{"compound": "CuGe", "space_group": "P63/mmc, #194", "system": "neutral copper vacancy (V_Cu), 32-atom simulation cell, Ge-rich chemical potentials", "method": "r2SCAN", "formation enthalpy [eV]": 0.9}
{"compound": "Se3SiTe3Y8", "space_group": "R-3m, #166", "system": "neutral tellurium-on-selenium antisite defect (Te_Se), 30-atom host supercell, chemical potentials taken from the elemental phases", "method": "rev-vdW-DF2", "remark": "doubtful: it includes the strain energy of another functional's geometry", "formation enthalpy [eV]": 1.3}
{"compound": "GaRh5Y6", "space_group": "C2/m, #12", "system": "neutral interstitial carbon atom (C_i), 24-atom host supercell, chemical potentials taken from the elemental phases", "method": "SevenNet-0 (machine-learned potential)", "formation enthalpy [eV]": 1.0}
{"compound": "Ge4Si5Sn3", "space_group": "Cm, #8", "system": "neutral tin vacancy (V_Sn) (next to 2 Ge and 2 Si), 24-atom host supercell, chemical potentials taken from the elemental phases", "method": "LDA", "remark": "doubtful: it includes the strain energy of another functional's geometry", "formation enthalpy [eV]": 1.6}
{"compound": "Hf2SSe5Ti", "space_group": "P3m1, #156", "system": "neutral hafnium vacancy (V_Hf) (next to 3 S and 3 Se), 36-atom host supercell, chemical potentials taken from the elemental phases", "method": "r²SCAN+D3(BJ)-ATM", "remark": "doubtful: the cell, or its vacuum, may be too small for this result", "formation enthalpy [eV]": 7.0}
{"compound": "O2SnZn", "space_group": "P-1, #2", "system": "neutral tin vacancy (V_Sn) (4-fold site), 32-atom host supercell, chemical potentials taken from the elemental phases", "method": "HSE06", "formation enthalpy [eV]": 1.6}
{"compound": "Ir3Ru", "space_group": "Pm-3m, #221", "system": "neutral iridium-on-ruthenium antisite defect (Ir_Ru), 32-atom simulation cell, Ru-rich chemical potentials", "method": "PBEsol", "remark": "doubtful", "formation enthalpy [eV]": 0.2}
{"compound": "CdPb6S8Sn", "space_group": "P2/m, #10", "system": "neutral sulfur vacancy (V_S) (next to 1 Cd and 5 Pb), 32-atom host supercell, chemical potentials taken from the elemental phases", "method": "LDA", "formation enthalpy [eV]": 2.3}